{"formula": "Ge(100)-(2×1):Cl with one Cl on each dimer atom", "case": "etch step (*Ge)GeCl3 + Cl(g) → *Ge• + GeCl4(g) (Cl• breaking the last Ge-Ge back bond; once the site has reacted with 2 Cl2), cell area 1.28 nm²", "xc": "RPBE//r2SCAN+rVV10", "remark": "not checked against measurements; includes the strain of a crowded layer; without the halogen atom's spin-orbit coupling", "ΔE_ads before reaction (negative if bound) [eV]": -0.11, "reaction energy from the separated reactants to the separated products [eV]": -4.74, "ΔE from separated reactants to adsorbed products, prior to desorption [eV]": -4.53}
{"formula": "gaseous SnO(OH)2", "case": "name: dihydroxooxotin", "xc": "CCSD(T)//ωB97X-D3(BJ)", "remark": "not checked against measurements", "vertical IP [eV]": 10.27, "AIE [eV]": 9.83, "vertical electron affinity EA_v [eV]": 0.97, "electron affinity (adiabatic) [eV]": 2.09, "VDE (anion) [eV]": 3.31}
{"formula": "the aqueous cleavage of the Ge-Ge bond of Ge(SiH3)2(OH)-GeH3 (a cluster model of SiGe) by HF2⁻", "case": "3 further explicit waters, etchant at 1 mol/L, direct path with no adduct", "xc": "PBE0-D3(BJ)/SMD//B3LYP-D4", "remark": "this method missed its lab check", "G(reactant complex) − G(separated reactants) at 25 °C [kJ mol⁻¹]": 20.3, "Gibbs free energy of the first transition state (Ge-F bond formation and Ge-Ge bond cleavage) relative to the separated reactants at 25 °C [kJ mol⁻¹]": 129.1, "Gibbs energy of the first intermediate relative to the separated reactants (with the bond broken and a new group on the center, 25 °C) [kJ/mol]": 119.6, "G(TS2) − G(separated reactants) at 25 °C (TS2: Ge–F formation + 2 H transfers) [kJ mol⁻¹]": 143.1, "Gibbs free energy change at 25 °C from the separated reactants to the second intermediate, with the bond broken and a new group bonded to the central atom [kJ mol⁻¹]": 135.7, "G(product complex) − G(separated reactants) at 25 °C [kJ mol⁻¹]": 34.6}
{"formula": "Al substituting for Zr paired with an O vacancy at the 180° domain wall on (010) in polar orthorhombic (Pca2₁) ZrO₂", "case": "Pbca-type DW (tetragonal-mode reversal, no polar-layer shift), charge state +1, complex at (0, 0, 0) and (0.25, -0.25, -0.25) of the nonpolar parent, 3-coordinate O site, 54 Å² of DW per complex, DW migration with O crossing the cation plane", "xc": "LDA on r2SCAN+rVV10 geometries", "remark": "not checked against measurements", "energy barrier for moving the defect-free domain wall over the same wall area [eV]": 0.690}
{"formula": "a 6-atom W cluster on bare α-MoO3(010)", "case": "lowest form found, unreacted with the surface", "xc": "HSE06+D3(BJ)//r2SCAN+rVV10", "remark": "the same calculation in r2SCAN+rVV10 missed its lab check; an atom lies within the surface; includes the cost of raising sunken adatoms to the surface; rests on an intact structure that is metastable against reacting with the surface; the program warned about an electronic state", "per-atom dissociation energy of the supported cluster into isolated adatoms [eV]": -0.74}
{"formula": "amorphous InGaZnO_x (In/Ga/Zn molar ratio 1/1/2)", "case": "O atom (neighbours Ga at 1.82 Å (which has 4 O), Zn at 1.90 Å (5 O), Zn at 2.03 Å (4 O), Zn at 2.22 Å (5 O)), quenched structure 4, no defects, broadening of 1 eV, energy axis shifted so the ZnO peak matches experiment", "xc": "r2SCAN with half a core hole", "remark": "such values missed their lab check; a learned potential made the glass", "photon energy at which the O K-edge absorption cross section first reaches 0.25 Mb [eV]": 532.32, "center of gravity of the O K-edge absorption from 528 to 548 eV [eV]": 539.32, "energy position of peak 1 of 4 in the O K-edge X-ray absorption near-edge structure [eV]": 535.5, "hν at the 2nd of 4 O K-edge absorption maxima [eV]": 538.3, "energy of the 3rd of 4 absorption maxima at the oxygen K edge [eV]": 540.3, "O K-edge XAS peak position (4th of 4 peaks) [eV]": 543.6}
{"formula": "bcc Mo Σ3 (111)[1-10] symmetric tilt GB with Ru at the boundary", "case": "1.45 at/nm² of solute", "xc": "DFT (r2SCAN)", "remark": "this method missed its lab check", "ΔE_seg of the lowest-energy segregation site vs. the most stable bulk Mo site (negative = favourable) [eV]": -1.18}
{"formula": "gas-phase dissociative electron attachment e⁻ + TaEt → Ta⁻ + C2H5", "xc": "ωB97M-V//ωB97X-D3(BJ)", "remark": "not checked against measurements; an atom's spin-orbit lowering may be too small", "thermochemical threshold at 0 K [eV]": 2.48}
{"formula": "second intermediate in the aqueous cleavage of the Si-C bond of SiF3-CH(SiH3)2 (a cluster model of SiC or SiCO) by HF2⁻", "case": "3 further explicit waters, etchant at 1 mol/L, associative path; at this point: adduct", "xc": "B3LYP-D4/C-PCM", "Si-C bond distance (bond to the leaving group) [Å]": 1.946}
{"formula": "initially bare TiN(100), after adsorbing 11.2 Br per nm²", "case": "0.71 nm² cell", "xc": "r2SCAN+rVV10", "remark": "a rebuilt layer, which a real surface needn't reach", "mean q_Bader(Ti) before modification, lifted surface Ti bonded to 5 added Br atoms [e]": 1.84, "final mean Bader charge on lifted surface Ti with 5 bonds to added Br [e]": 1.88}
{"formula": "hydroxylated monoclinic HfO2(-111), with 2.3 terminal OH, 2.3 bridging OH and 2.3 H2O per nm²", "case": "etch step *Hf + *OH + HF(g) + HF(g) → *Hf-F + HF(g) + H2O(g) (HF turning OH into H2O, with a second HF as the proton's relay), 1.31 nm² cell", "xc": "transition-state theory on rev-vdW-DF2//r2SCAN+rVV10", "remark": "not checked against measurements; a barrierless path may exist; a higher saddle may lie on the way; a lower path may exist; the products lie above the transition state; the saddle covers only a later part of the step", "lg k from the beginning of the path, k in s⁻¹, at 25 °C": 11.7}
{"formula": "reaction Ru(tmm)(CO)3* → Ru(CO)3* + tmm* on Al-terminated RuAl(100)", "case": "tmm: trimethylenemethane", "xc": "harmonic transition-state theory on rev-vdW-DF2", "remark": "this method missed its lab check on barriers; DFT didn't follow the whole path", "log10(k_1/s⁻¹), forward step, T = 200 °C": 10.2, "log10(k_1/s⁻¹), forward step, T = 300 °C": 10.7, "log10(k_1/s⁻¹), forward step, T = 400 °C": 11.0, "log10 of the reverse reaction rate per site in s⁻¹ at unit coverages and 300 °C": -14.2, "log10 γ at 300 °C, γ = reaction probability per gas-surface collision": 0.0}
{"formula": "orthorhombic TiSi₂", "sg": "#70", "case": "random distribution of interstitial nitrogen, 2.9 for every 100 atomic sites of the perfect crystal", "xc": "r2SCAN on PBEsol geometries", "rough proportion of the projected density of states (PDOS) at the Fermi energy due to titanium [%]": 81, "rough proportion of the projected density of states (PDOS) at the Fermi energy due to silicon [%]": 18, "rough proportion of the projected density of states (PDOS) at the Fermi energy due to nitrogen [%]": 1}
{"formula": "amorphous SiO₂ with 4.1×10¹⁴ OH/cm²", "case": "reaction O-H* + Ru(EtCp)(NC4H4) → O-Ru(NC4H4)* + EtCpH (Ru(EtCp)(NC4H4) = (ethylcyclopentadienyl)(pyrrolyl)ruthenium), supercell area of 1.45 nm²", "xc": "r2SCAN+rVV10", "remark": "not checked against measurements; one patch of a glass that a learned potential made; the reference surface relaxed to a lower form; the slab has a lower form", "energy change of reaction from isolated reactants to adsorbed products [eV]": 0.10, "reaction energy from the separated reactants to the separated products [eV]": 2.29, "reaction energy from the separated reactants to the separated products, with the surface annealed [eV]": 1.74, "by-product desorption energy [eV]": 2.19}
{"formula": "amorphous Si3N4 with 4.3 NH2 and 4.3 NH per nm²", "case": "reaction N-H* + TaCl5 → N-TaCl4* + HCl, 1.16 nm² cell", "xc": "optB88-vdW//r2SCAN+rVV10", "remark": "r2SCAN+rVV10 missed its lab check on barriers; its edge-sharing tetrahedra may be unusually reactive; one patch of a glass that a learned potential made; the slab has a lower form", "ΔE‡ relative to the separated reactants [eV]": -1.03}
{"formula": "a-SiCN:H (39 at.% H, Si₃₆N₂₂C₂₈H₅₄)", "case": "reaction Si-C + H2S → Si-SH + H-C of one molecule with one Si-C bond, at one 1.85 Å bond picked as typical, with the attacked Si bonded to 1 H, 1 N and 2 C, and the leaving C to 1 H and 3 Si at angles of 106°, 110° and 116° to the bond, at the transition state", "xc": "r2SCAN+rVV10", "remark": "the glass is a bond-switching model", "net atomic charge on the attacked Si (Bader) [e]": 2.76, "atoms-in-molecules (AIM) net charge of the leaving carbon [e]": -1.77, "atoms-in-molecules (AIM) net charge of the molecule's sulfur [e]": -0.51, "partial charge (Bader) on the transferred H [e]": 0.09}